tetragonal HfCdZn (space group P4/nmm)
functional: DFT-PBEsol
elastic constant C33: 126.9 GPa
elastic constant C44: 47.60 GPa
Drude plasma energy (mean over directions): 4.578 eV
Drude plasma energy (in the basal plane): 4.956 eV
Drude plasma energy (along c): 3.708 eV
resistivity times mean free path, ρλ (mean over directions): 14.70 10⁻¹⁶ Ω m²

cubic ZrCoNiZn (space group F-43m), +0.5% uniaxial strain along [111]
functional: DFT-PBEsol
lowest optical phonon at the zone centre (negative if imaginary): 156.1 cm⁻¹